Simulation summary

substitutional silicon defect (Si_C) near the SiO2-on-SiC interface (4H polytype, (1-100) plane), on the 4H-SiC side, 5.6 Å from interface 1, site with 4 Si nearest neighbors by TASK (remark: one site in one model; one charge is only metastable; the same calculation in HSE06 missed its lab check) → (+2/+1) charge transition level above the VBM of 4H-SiC -0.21 eV